First-principles data

Within r²SCAN+rVV10, C18H26K2N2O4S4 [P-1, triclinic] is found to have an effective electron mass at 8° to the [101] direction of 1.9 mₑ, an effective electron mass at 20° to the [1−1−1] direction of 9.3 mₑ and an effective electron mass at 13° to the [110] direction of 19 mₑ.
Within r²SCAN+rVV10, C14H8S4 [P-1, triclinic] is found to have a valence-band separation E_v1 − E_v2 of 0.03 eV.
Within r2SCAN, MoFeP2 [P63/mmc] is found to have a formation enthalpy of -0.54 eV per atom.
NaNbS2 [P63/mmc, hexagonal] was studied in r²SCAN shifted to the HSE06 gap, where its computed offset of the absorption onset above the band gap equals 0.65 eV, its direct absorption onset at α = 10 μm⁻¹ equals 1.79 eV and its maximum theoretical PV efficiency for a 0.5-micrometer-thick absorber (direct absorption only) equals 15.2 %.
ordered AuIn0.5Ga0.5Se2 [I-4, tetragonal] was studied in r²SCAN+rVV10, where its modulus of the gallium nuclear quadrupole coupling e²Qq/h equals 0.426 MHz, its highest ν_NQR(Ga) equals 0.213 MHz, its EFG V_zz (Se) equals -11.0 ×10²¹ V/m² and its EFG asymmetry parameter η at the Se site equals 0.83.
Within r2SCAN, La2Cu5Au5 [Pmmm, orthorhombic] is found to have an average atomic basin volume of lanthanum from Bader analysis of 21.6 Å³, an average atomic basin volume of copper from Bader analysis of 14.4 Å³ and an average atomic basin volume of gold from Bader analysis of 21.1 Å³.
YNiSi [Pnma, orthorhombic] was studied in r2SCAN, where its unscreened plasma frequency equals 3.42 eV, its root mean square (RMS) electron velocity on the Fermi surface equals 3.67 ×10⁵ m/s, its figure of merit ρ_0λ equals 16.2 ×10⁻¹⁶ Ω m², its lowest Drude plasma frequency equals 2.77 eV, its Drude plasma energy (maximum over directions) equals 4.35 eV and its resistivity scaling figure of merit ρλ for the best axis equals 9.86 ×10⁻¹⁶ Ω m².
SrMg4ZnIn2 [R-3m] was studied in r2SCAN, where its elastic constant C11 equals 74.7 GPa, its elastic constant C12 equals 33.3 GPa, its elastic constant C13 equals 20.5 GPa, its elastic constant C33 equals 38.0 GPa, its elastic constant C44 equals 18.9 GPa and its elastic constant C14 equals -4.3 GPa.
Within r2SCAN, Y2Fe6Co6P7 [P-6, hexagonal] is found to have an electron occupation of the 4d subshell per yttrium atom of 2.4, a centroid of the occupied Y 4d PDOS (E_F = 0) of -3.56 eV, an electron occupation of the 3d subshell per iron atom of 6.9, a centroid of the occupied Fe 3d PDOS (E_F = 0) of -2.41 eV, an electron occupation of the 3d subshell per cobalt atom of 8.0 and a centroid of the occupied Co 3d PDOS (E_F = 0) of -2.13 eV.
Within r²SCAN+SOC, RbZnIF2 [Cmcm, orthorhombic] is found to have a r2SCAN E_g w/ SOC of 3.42 eV.
Within r²SCAN+rVV10, C9H18AgClN6S3 [R3c, rhombohedral] is found to have a conduction-band effective mass of 7.40 mₑ.
Within r²SCAN+rVV10, Tl2TiI2Cl4 [I4/mmm, tetragonal] is found to have an E above hull of 15 meV atom⁻¹, an energy of cohesion of 3.35 eV per atom, a ρ of 5.28 g/cm3 and a ΔH_f (incl. SOC) of -1.328 eV per atom.
ScPtAg2 [I4/mmm, tetragonal] was studied in r2SCAN, where its volume per atom equals 17.1 A^3/atom.
Within r²SCAN+rVV10, C9H14BrNO [Cc, monoclinic] is found to have an electron occupation of the 2p subshell per carbon atom of 2.9, a barycentre of the filled part of the C 2p band referenced to the valence band edge E_v of -5.09 eV, an electron occupation of the 1s subshell per hydrogen atom of 0.7, a barycentre of the filled part of the H 1s band referenced to the valence band edge E_v of -5.25 eV, an electron occupation of the 2p subshell per oxygen atom of 4.6 and a barycentre of the filled part of the O 2p band referenced to the valence band edge E_v of -2.47 eV.
Ba8Ni2Cu [C2/m] was studied in r2SCAN, where its DOS at the Fermi level equals 0.65 per eV per atom.
VRh6Ga5 [Cmmm, orthorhombic] was studied in r2SCAN, where its average atomic basin volume of vanadium from Bader analysis equals 9.7 Å³, its average atomic basin volume of rhodium from Bader analysis equals 16.5 Å³ and its average atomic basin volume of gallium from Bader analysis equals 11.0 Å³.